| formula | system | theory | energy level below the conduction band minimum [eV] | structural distortion energy ΔE_dist [eV] |
|---|---|---|---|---|
| tetragonal Ba₂O₆TaY | electron self-trapping | DFT-r2SCAN | 0.71 | 0.71 |